DFT results

[DD-PBE0 on HSE06 geometries] corundum (Al2O3), yttrium substituting for aluminum, charge +1, spin 1/2, about C1 symmetry, nucleus: Al with 5 O at 1.79 to 2.00 Å, 2.34 Å from the atom with the most spin (remark: the isotropic part lacks core polarization): isotropic ²⁷Al HFCC = -18.0 MHz, ²⁷Al anisotropic hyperfine constant b (A∥ = a + 2b) = 0.37 MHz
[DD-PBE0 on HSE06 geometries] ZnO, tin substituting for zinc, charge +1, spin 1/2, about C3v symmetry, nucleus: O with 1 Sn at 2.02 Å and 3 Zn at 2.04 Å, 2.02 Å from the atom with the most spin, mean of 4 alike (remark: probably depends on the cell's size): ¹⁷O Fermi contact term = -136 MHz, A_dip(¹⁷O) (A∥ = A_iso + 2A_dip) = -9.28 MHz, ¹⁷O quadrupolar coupling constant CQ = -2.74 MHz, net spin within the atom's Voronoi cell = 0.074 electrons
[r2SCAN-D4//ωB97X-D3(BJ)] gas-phase DEA reaction InHI + e⁻ → InI + H⁻ (remark: not checked against measurements): 0 K thermochemical limit for the reaction = 0.32 eV
[PBE0-D3(BJ)/SMD//B3LYP-D4] the aqueous cleavage of the Si-N bond of Si(NHSiH3)2(NH2)-NH2 (a cluster model of silicon nitride) by HF, 3 further explicit waters, etchant at 1 mol/L, an alternative to the lowest path found, associative path (remark: this method missed its lab check; ωB97M-V's Si-N barriers are far below those from measured etch rates): largest free energy barrier at 25 °C measured from the reactants or any preceding minimum = 26.7 kJ/mol